First-principles data

With PBEsol on r²SCAN+rVV10 geometries, we obtain for a freestanding ZrO2 membrane with (101) faces and 8 cation layers, derived from the polar oIII polymorph (Pca2_1) (polar axis along c, under +1.5% biaxial strain, 1 OH⁻ adsorbed on the positive surface and 1 H⁺ on the negative surface per 38 Å² cell) (remark: not checked against measurements; the bare film is only metastable) a H2O adsorption energy per pair of charges placed on the faces, relative to the clean slab (negative if exothermic) of -2.686 eV.